Calculated properties

| crystal | symmetry | system | functional | remark | surface energy [J/m²] |
|---|---|---|---|---|---|
| Sc2Ni2In | P4/mbm | (201) surface, Ni-terminated, with Sc beneath | r²SCAN | - | 1.37 |
| Sr3Ga2As4 | C2/c | (110) surface, As-terminated, with Ga beneath | r2SCAN+rVV10 | - | 0.76 |
| LiBa2Fe2N3 | C2/c | (110) surface, N-terminated, with Fe beneath | r²SCAN | - | 0.91 |
| Rb3H6TeO6Cl3 | R-3c | (11-20) surface, ending in Cl over 2 Rb | r²SCAN | - | 0.22 |
| YMoN3 | C2/c | (001) surface, N-terminated, with 2 N beneath | r²SCAN | - | 1.58 |
| ThZn4 | I4/mmm | (101) surface, Zn-terminated, with Zn and Th beneath | r²SCAN | - | 1.51 |
| La3InO6 | Cmc21 | (010) surface, ending in 2 O over O and In | r²SCAN | - | 1.29 |
| Sr2Ni(SeO3)3 | P-1 | (001) surface, O-terminated, with Se, O, O and O beneath | r2SCAN+U | - | 0.54 |
| Na2Pd3O4 | Immm | (001) surface, Na-terminated, with 2 O beneath | r²SCAN | The ionisation energy lies outside the usual range, so it may be wrong | 0.48 |
| Y4GeN3 | P63/mmc | (10-10) surface, ending in Y2GeN2 over Y4N2 | r²SCAN | - | 1.84 |
| Y2Ni2Ga | Immm | (011) surface, Y-terminated, with Ni beneath | r²SCAN | - | 1.36 |
| Sc2S3 | Fddd | (001) surface, ScS2-terminated, with Sc2S2 beneath | r²SCAN | - | 0.60 |
| CaAu2Ge2 | I4/mmm | (001) surface, terminated by a half layer of Au, with Ge beneath | r²SCAN | - | 0.78 |
| KZnPO4 | Pna21 | (100) surface, terminated by a half layer of K, with O, Zn, PO, 2 O, 2 O, PO, Zn, O, 2 K and O beneath | r²SCAN | - | 0.55 |
| LaMgGe | P4/nmm | (101) surface, ending in La over Mg | r²SCAN | - | 1.07 |
| PtB2S4O16 | P-1 | (-111) surface, O-terminated, with BO beneath | r2SCAN+rVV10 | - | 0.41 |